When the reaction Ru(acac)* + O* → Ru(CH3C(O)CHC(CH2)O)* + OH* on Ru(10-11) (acac: acetylacetonate) is calculated with optB88-vdW//rev-vdW-DF2 (remark: this method puts whole depositions too far uphill; close to its periodic image, so may depend on the cell's size), the ΔE_rxn (species adsorbed separately) is 0.15 eV.
When CH₃NH₂(a) → CH₃(a) + NH₂(a) on the molybdenum (111) surface is calculated with rev-vdW-DF2 (remark: not checked against measurements), the ΔE_rxn (species adsorbed separately) is -0.98 eV.